{"formula": "Ni4PtPd3Co", "sg": "#42", "xc": "HSE06", "remark": "doubtful: it includes the strain energy of another functional's geometry", "ΔE_mix vs. I4/mmm CoPt4Ni4 and I4/mmm CoPd4Ni4 [meV atom⁻¹]": -4.290}
{"formula": "Al4Co3Fe", "sg": "#123", "case": "substitutional Pd impurity at the Co site (site 2 of 2), 1 in 12", "xc": "PBEsol", "cell parameter a [angstrom]": 2.840, "cell length c [angstrom]": 11.38, "avg. dopant–NN distance (8 neighbors) [angstrom]": 2.536, "change in average atomic volume [%]": 1.515}